First-principles data

ligand dissociation step Ir(acac)(CO)2(ad) → acac(ad) + Ir(CO)2(ad) on the (100) facet of Ir, acac: acetylacetonate by harmonic transition-state theory on rev-vdW-DF2 (remark: this method missed its lab check on barriers; it probably has a faster way to split; only an estimate, as no saddle converged) -> log10 of the forward rate coefficient in s⁻¹ at 200 °C 7.7, log10 of the forward rate coefficient in s⁻¹ at 300 °C 8.7, log10 of the forward rate coefficient in s⁻¹ at 400 °C 9.5, common logarithm of the rate constant of the back reaction in s⁻¹ per site, at 300 °C and unit coverages 3.4, log10 of the fraction of gas-phase collisions with the surface that lead to reaction at 300 °C 0.0